When BaF2 (space group Fm-3m) (fluorite-type structure, in tension along [100], other stresses relaxed) is calculated with r2SCAN (remark: past the first instability in r2SCAN), the minimum phonon frequency over q-points commensurate with a small supercell at a tensile strain of 17.5% (excluding acoustic modes at Γ, imaginary given as negative) is -0.64 THz, the minimum phonon frequency over q-points commensurate with a small supercell at a tensile strain of 27.5% (excluding acoustic modes at Γ, imaginary given as negative) is -4.46 THz and the minimum phonon frequency over q-points commensurate with a small supercell at a tensile strain of 42.5% (excluding acoustic modes at Γ, imaginary given as negative) is -6.74 THz.